{"compound": "Ag4CdGe2S7", "space_group": "Cc", "method": "the study of doping limits (r2SCAN, against HSE06's band edges)", "n-type doping limit below the conduction-band bottom [eV]": 0.697, "p-type doping limit above the valence-band top [eV]": 0.43}
{"compound": "Rb2CuVS4", "space_group": "Fddd", "method": "the study of doping limits (r2SCAN, against HSE06's band edges)", "n-type doping limit below the conduction-band bottom [eV]": -0.41}
{"compound": "stannite-type CuZn2GaSe4", "method": "the study of doping limits (r2SCAN, against HSE06's band edges)", "n-type doping limit below the conduction-band bottom [eV]": 0.54, "p-type doping limit above the valence-band top [eV]": 0.25, "higher doping limit [eV]": 0.54}
{"compound": "GaSe2", "space_group": "P-1", "method": "the study of doping limits (r2SCAN+rVV10, against HSE06's band edges)", "n-type doping limit below the conduction-band bottom [eV]": 0.89}
{"compound": "Pb3ZrTi2O9", "space_group": "Pmm2", "method": "the study of doping limits (r2SCAN, against HSE06's band edges)", "n-type doping limit below the conduction-band bottom [eV]": 0.94, "p-type doping limit above the valence-band top [eV]": 0.74}
{"compound": "YGaTe3", "space_group": "Cmc21", "method": "the study of doping limits (r2SCAN+rVV10, against HSE06's band edges)", "n-type doping limit below the conduction-band bottom [eV]": -0.23, "p-type doping limit above the valence-band top [eV]": -0.10}
{"compound": "stannite Cu2ZnGeS4", "space_group": "I-42m", "method": "the study of doping limits (r2SCAN, against HSE06's band edges)", "n-type doping limit below the conduction-band bottom [eV]": 0.802, "p-type doping limit above the valence-band top [eV]": 0.21}
{"compound": "copper antimony disulfide", "space_group": "Pnma", "method": "the study of doping limits (r2SCAN+rVV10, against HSE06's band edges)", "n-type doping limit below the conduction-band bottom [eV]": 0.766, "p-type doping limit above the valence-band top [eV]": 0.34}
{"compound": "CsPrZnTe3", "space_group": "Cmcm", "method": "the study of doping limits (r2SCAN+rVV10, against HSE06's band edges)", "n-type doping limit below the conduction-band bottom [eV]": 0.24, "p-type doping limit above the valence-band top [eV]": -0.04, "higher doping limit [eV]": 0.24}
{"compound": "ordered CuIn0.5Al0.5S2", "space_group": "I-42m", "method": "the study of doping limits (r2SCAN, against HSE06's band edges)", "n-type doping limit below the conduction-band bottom [eV]": 0.23, "p-type doping limit above the valence-band top [eV]": -0.20}
{"compound": "wolframite-type indium niobate", "method": "the study of doping limits (r2SCAN, against HSE06's band edges)", "n-type doping limit below the conduction-band bottom [eV]": 0.26}
{"compound": "Zr2Se3S3", "space_group": "Pm", "method": "the study of doping limits (r2SCAN+rVV10, against HSE06's band edges)", "n-type doping limit below the conduction-band bottom [eV]": -0.38, "p-type doping limit above the valence-band top [eV]": -1.05}
{"compound": "chalcopyrite MgSnAs2", "method": "the study of doping limits (r2SCAN, against HSE06's band edges)", "n-type doping limit below the conduction-band bottom [eV]": -0.32, "p-type doping limit above the valence-band top [eV]": 0.37}
{"compound": "disilicon dinitride oxide", "space_group": "Cmc21", "method": "the study of doping limits (r2SCAN, against HSE06's band edges)", "n-type doping limit below the conduction-band bottom [eV]": 1.34, "p-type doping limit above the valence-band top [eV]": 1.36}
{"compound": "chalcopyrite AgGaS2", "space_group": "I-42d", "method": "the study of doping limits (r2SCAN, against HSE06's band edges)", "n-type doping limit below the conduction-band bottom [eV]": 0.62, "p-type doping limit above the valence-band top [eV]": -0.16}
{"compound": "calcium thiogallate", "space_group": "Cccm", "method": "the study of doping limits (r2SCAN+rVV10, against HSE06's band edges)", "n-type doping limit below the conduction-band bottom [eV]": 0.93, "p-type doping limit above the valence-band top [eV]": 0.58}
{"compound": "BaAl2Sb2O7", "space_group": "R32", "method": "the study of doping limits (r2SCAN+rVV10, against HSE06's band edges)", "n-type doping limit below the conduction-band bottom [eV]": 0.72}
{"compound": "γ-cuprous iodide", "space_group": "F-43m", "method": "the study of doping limits (r2SCAN, against HSE06's band edges)", "n-type doping limit below the conduction-band bottom [eV]": 2.17, "p-type doping limit above the valence-band top [eV]": -0.53}
{"compound": "Mg3WN4", "space_group": "Pmn21", "method": "the study of doping limits (r2SCAN, against HSE06's band edges)", "n-type doping limit below the conduction-band bottom [eV]": 0.14, "p-type doping limit above the valence-band top [eV]": 0.74, "lower doping limit [eV]": 0.14}
{"compound": "Zn3Te2S", "space_group": "Cc", "method": "the study of doping limits (r2SCAN+rVV10, against HSE06's band edges)", "n-type doping limit below the conduction-band bottom [eV]": 0.353, "p-type doping limit above the valence-band top [eV]": -0.51}
{"compound": "SrLa2Se4", "space_group": "I-42d", "method": "the study of doping limits (r2SCAN+rVV10, against HSE06's band edges)", "n-type doping limit below the conduction-band bottom [eV]": 0.03, "p-type doping limit above the valence-band top [eV]": 1.09}
{"compound": "CuHg2GaSe4", "space_group": "I-42m", "method": "the study of doping limits (r2SCAN+rVV10, against HSE06's band edges)", "n-type doping limit below the conduction-band bottom [eV]": -0.26, "p-type doping limit above the valence-band top [eV]": 0.20}
{"compound": "α-tin(II) selenide", "space_group": "Pnma", "method": "the study of doping limits (r2SCAN+rVV10, against HSE06's band edges)", "n-type doping limit below the conduction-band bottom [eV]": -0.04, "p-type doping limit above the valence-band top [eV]": -0.40}
{"compound": "Tl4PbTe3", "space_group": "I4/mcm", "method": "the study of doping limits (r2SCAN+rVV10, against HSE06's band edges)", "n-type doping limit below the conduction-band bottom [eV]": 0.11, "p-type doping limit above the valence-band top [eV]": -0.47}